{"formula": "MnPt5Ge", "sg": "No. 123", "xc": "r2SCAN with spin–orbit coupling", "magnetic anisotropy constant [MJ/m³]": -2.05, "magnetic anisotropy energy [meV per magnetic atom]": -1.4}
{"formula": "MnFeAl", "sg": "No. 129", "xc": "r2SCAN with spin–orbit coupling", "magnetic anisotropy constant [MJ/m³]": -0.95, "magnetic anisotropy energy [meV per magnetic atom]": -0.12}
{"formula": "Fe3Ni7", "sg": "No. 12", "observed": "Fe0.3Ni0.7 (alloy, Fm-3m): magnetic anisotropy constant 0.0007 MJ/m³ (293 K, K1; composition in %)", "xc": "r2SCAN with spin–orbit coupling", "magnetic anisotropy constant [MJ/m³]": 0.20, "magnetic anisotropy energy [meV per magnetic atom]": 0.014, "magnetic anisotropy field [T]": 0.33, "magnetic hardness parameter": 0.33, "bound on the energy product [kJ/m³]": 314}
{"formula": "ScMnZn4", "sg": "No. 216", "xc": "r2SCAN with spin–orbit coupling", "magnetic anisotropy constant [MJ/m³]": -0.19, "magnetic anisotropy energy [meV per magnetic atom]": -0.11}
{"formula": "CuMnSe2", "sg": "P-42m", "xc": "r2SCAN with spin–orbit coupling", "magnetic anisotropy constant [MJ/m³]": 0.59, "magnetic anisotropy energy [meV per magnetic atom]": 0.33, "magnetic anisotropy field [T]": 2.9, "magnetic hardness parameter": 1.66, "bound on the energy product [kJ/m³]": 54}
{"formula": "AgCrF4", "sg": "No. 53", "xc": "r2SCAN with spin–orbit coupling", "magnetic anisotropy constant [MJ/m³]": 0.014, "magnetic anisotropy energy [meV per magnetic atom]": 0.0068}
{"formula": "CrCo3", "sg": "No. 59", "xc": "r2SCAN with spin–orbit coupling", "magnetic anisotropy constant [MJ/m³]": 0.083, "magnetic anisotropy energy [meV per magnetic atom]": 0.0057}
{"formula": "Fe3Ni13", "sg": "Amm2", "xc": "r2SCAN with spin–orbit coupling", "magnetic anisotropy constant [MJ/m³]": 0.18, "magnetic anisotropy energy [meV per magnetic atom]": 0.012, "magnetic anisotropy field [T]": 0.38, "magnetic hardness parameter": 0.39, "bound on the energy product [kJ/m³]": 254}